First-principles data

When Ga incorporated on the Cd sublattice in γ-H2CdO2 (site fraction 1/6) is calculated with PBEsol, the substitution energy E_sub is -0.52 eV.
When substitutional Ti in bcc sodium (site fraction 1/32) is calculated with PBEsol (remark: doubtful), the substitution energy E_sub is 2.94 eV.
We ran r2SCAN+rVV10 on Pb incorporated on the Bi sublattice in BaCuBiTe3 (P-1, #2) (site fraction 1/6) (remark: doubtful: it includes the strain energy of another functional's geometry) and found that its substitution energy E_sub is -0.38 eV.
When Pd incorporated on the Hf sublattice in AlB2-type hafnium diboride (site fraction 1/8) is calculated with PET-OMat-S (machine-learned potential), the substitution energy E_sub is 4.47 eV.
When Ti incorporated on the Ta sublattice (next to 5 Ru and 3 Ta) in Ta2Ru (P-3m1, #164) (site fraction 1/24) is calculated with r2SCAN+SOC (remark: doubtful: it includes the strain energy of another functional's geometry), the substitution energy E_sub is -0.39 eV.
When Y incorporated on the W sublattice in huanzalaite (magnesium tungstate) (site fraction 1/8) is calculated with HSE06 (remark: doubtful: two programs disagree under PBEsol), the substitution energy E_sub is 4.35 eV.
When Zr incorporated on the Nb sublattice in TaNbN (P-3m1, #164) (site fraction 1/8) is calculated with r2SCAN, the substitution energy E_sub is -0.65 eV.
When Fe incorporated on the Pt sublattice in La3IrPt (C2/m, #12) (site fraction 1/6) is calculated with r2SCAN, the substitution energy E_sub is 3.82 eV.
We ran HSE06 on Ta incorporated on the Sn sublattice in Ruddlesden–Popper Ba3Sn2O7 (site fraction 1/4) (remark: doubtful: it includes the strain energy of another functional's geometry) and found that its substitution energy E_sub is -3.18 eV.
When Na incorporated on the Si sublattice in magnesium orthosilicate (Cmc2_1, #36) (site fraction 1/6) is calculated with HSE06 (remark: doubtful: it includes the strain energy of another functional's geometry), the substitution energy E_sub is 10.70 eV.
When In incorporated on the Cu sublattice in dicalcium cuprate (Immm, #71) (site fraction 1/5) is calculated with r2SCAN, the substitution energy E_sub is 0.59 eV.
We ran HSE06 on Se incorporated on the Bi sublattice in SrZnBiF (P4/nmm, #129) (site fraction 1/8) (remark: doubtful: it includes the strain energy of another functional's geometry) and found that its substitution energy E_sub is -0.68 eV.